Simulation summary

rutile-type O2Zr / GW (G0W0 from LDA) / calculated band gap: 5.3 eV [experiment: O2Zr (phase not stated): band gap 5.8 eV (gate oxide)]